Compound, Space group, System, Method, Remark, Result
gaseous BH2(OSiMe3), -, name: (trimethylsiloxy)borane, binary-encounter-Bethe (BEB) theory on G0W0 levels//ωB97X-D3(BJ), not checked against measurements, total electron-impact ionization cross section at 100 eV 16.2 Å²; total electron-impact ionization cross section at 200 eV 12.7 Å²; total electron-impact ionization cross section at 500 eV 7.42 Å²; total electron-impact ionization cross section at 1000 eV 4.48 Å²
clean (110)-oriented InAs surface, -, "C atom (in C6H18HfN3; bonded to 3 H and N; one of 6 alike) of the adsorbed product of the step Hf(NMe2)4 → Hf(NMe2)3* + NMe2*, surface coverage 0.64 nm⁻²", r2SCAN on r2SCAN+rVV10 geometries, the product may have lower forms, "Bader charge of C (ground state) 0.36 e; Bader charge of C (with the core hole, counting its charge) -0.75 e; adsorbate's gain of Bader electrons with the core hole (which overstates the charge transfer) 0.16; range of the initial-state C 1s shifts over the like atoms (highest less lowest) 0.44 eV"
clean (101) face of TiO2 in the anatase structure, -, "C atom (bonded to 3 H and N; one of 6 alike) of intact adsorbed SiH(NMe2)3, surface coverage 0.86 nm⁻²", r2SCAN on r2SCAN+rVV10 geometries, "at best metastable, as a reacted form is lower", "Bader charge of C (ground state) 0.27 e; Bader charge of C (with the core hole, counting its charge) -0.84 e; adsorbate's gain of Bader electrons with the core hole (which overstates the charge transfer) 0.14; range of the initial-state C 1s shifts over the like atoms (highest less lowest) 0.42 eV"
elementary step HCOOH* → HCOO* + H* on C6H6-covered Mo(321) with 1.2 preadsorbed C6H6 per nm², -, slab area 1.67 × 10⁻¹⁴ cm² per cell, r2SCAN+rVV10//rev-vdW-DF2, the same calculation in rev-vdW-DF2 missed its lab check on clean surfaces' barriers, activation barrier from the adsorbed reactant 0.53 eV; reverse activation barrier from the separately adsorbed products 2.01 eV
gaseous Ge(OH)(dmap), -, name: (1-dimethylamino-2-propoxo)(hydroxo)germanium, binary-encounter-Bethe (BEB) theory on G0W0 levels//ωB97X-D3(BJ), not checked against measurements, total electron-impact ionization cross section at 70 eV 24.1 Å²; total electron-impact ionization cross section at 100 eV 23.6 Å²; total electron-impact ionization cross section at 200 eV 18.9 Å²; total electron-impact ionization cross section at 500 eV 11.1 Å²; total electron-impact ionization cross section at 1000 eV 6.77 Å²
Al7BN8, "Cm, no. 8", "Mn(Al), ordered-alloy cell, site 4b, N coordination number 4, mean interatomic distance to these N atoms 1.90 Å", HSE06, less sure for a partly filled d or f shell; a charge may not be stable; the carriers may be the host's own; the host's gap may be too narrow; this method missed its lab check, transition level above valence band (-1/-2) 4.85 eV; transition level below conduction band (-1/-2) 0.19 eV
F2 adsorbed on Si(111)-(1×1)-Cl with monolayer Cl termination of the top Si atoms, -, "coverage 0.87 × 10¹⁴ cm⁻², molecular state", HSE06-D3//r2SCAN+rVV10, "not checked against measurements; at best metastable, as a reacted form is lower in r2SCAN+rVV10", adsorption energy (negative if bound) -0.03 eV
wurtzite AlN(0001) film sandwiched between Ti-terminated TiN(111) electrodes under short-circuit conditions, -, "8 cation planes thick, rock-salt TiN strained to fit the film, abrupt single-domain model, with 1/3 N added for each outermost cation at its top interface, polarized toward the top interface", r2SCAN+rVV10, not checked against measurements; includes any change in the interface's reconstruction, "energy change from the stoichiometric interface (relative to N2 at 0 K, uncorrected) -2.19 eV per N added"
a shorted capacitor of polar (Pca21) Hf0.5Zr0.5O2 (001) between Rh(111) electrodes, -, "8 cation planes thick, ordered alloy, fcc Rh strained to fit the film, abrupt single-domain model, polarization counted from cubic fluorite", PBEsol on r2SCAN+rVV10 geometries, the same calculation in HSE06 missed its lab check; the electrode is strained by up to 5.4%, hole barrier (interface that the polarization points toward) 1.57 eV
the reaction Rh(EtCp)(cod)* → Rh(EtCp)* + cod* on Rh(111) precovered with 10.2 H per nm², -, "1.57 nm² cell, cod: 1,5-cyclooctadiene", RPBE//rev-vdW-DF2, "DFT didn't follow the whole path; the reactant is unbound in this method, so this means little", activation barrier from the adsorbed reactant 1.88 eV
"fluorinated monoclinic ZrO2(-111), with 18.0 F per nm²", -, "ligand transfer F* + TiCl4 → Cl* + TiFCl3, which hands Cl to a top Zr atom (originally bonded to 5 F and 3 O; already with 2 Cl in place of as many F), 1.33 nm² cell", rev-vdW-DF2//r2SCAN+rVV10, "not checked against measurements; other bonds change too; the starting surface has a lower form; the surface is metastable, as it has a lower form", adsorption energy before reaction (negative if bound) -0.77 eV
surface reaction NbCl5* + Si* ⟶ NbCl4* + SiCl* over Si-terminated NbSi2(10-12) with 13.7 nm⁻² of preadsorbed Si, -, slab area 1.53 × 10⁻¹⁴ cm² per cell, harmonic transition-state theory on r2SCAN+rVV10//rev-vdW-DF2, "the same calculation in rev-vdW-DF2 missed its lab check on clean surfaces' barriers; a ligand has nearly left the adsorbed molecule; the surface itself rearranges; the layer has a lower arrangement that the search missed; may be too fast, as any rise to the separated fragments isn't counted", "log10 of the forward rate constant in s⁻¹ (200 °C, per site at unit coverages) 2.6; log10 of the forward rate constant in s⁻¹ (300 °C, per site at unit coverages) 4.4; log10 of the forward rate constant in s⁻¹ (400 °C, per site at unit coverages) 5.7"